Computed values

crystal, system, theory, remark, result
amorphous Al2O3 with 7.2 OH per nm², "inhibitor layer of pentanenitrile (bound by BuCN + H* → C5H10N*), 1.11 nm² cell", rev-vdW-DF2//r2SCAN+rVV10, r2SCAN+rVV10 missed its lab check on layers' densities and losses; one patch of a glass that a learned potential made; sensitive to the site; the slab has a lower form; this layer may not form, mean reaction energy of the molecules added between 0 and 0.9 per nm² -1.03 eV; mean reaction energy of the molecules added between 0.9 and 1.8 per nm² -1.25 eV; mean reaction energy of the molecules added between 1.8 and 2.7 per nm² -0.84 eV; mean reaction energy of the molecules added between 2.7 and 3.6 per nm² -1.34 eV; mean reaction energy of the molecules added between 3.6 and 4.5 per nm² -0.69 eV; mean reaction energy of the molecules added between 4.5 and 5.4 per nm² -0.10 eV
bare W(110), "inhibitor layer of diethyl disulfide (bound by Et2S2 → 2 C2H5S*), 1.48 nm² cell", RPBE//r2SCAN+rVV10, r2SCAN+rVV10 missed its lab check on layers' densities and losses, mean reaction energy of the molecules added between 0 and 0.7 per nm² -3.64 eV; mean reaction energy of the molecules added between 0.7 and 1.3 per nm² -3.36 eV; mean reaction energy of the molecules added between 1.3 and 2 per nm² -2.88 eV; mean reaction energy of the molecules added between 2 and 2.7 per nm² -1.37 eV; mean reaction energy of the molecules added between 2.7 and 3.4 per nm² 0.34 eV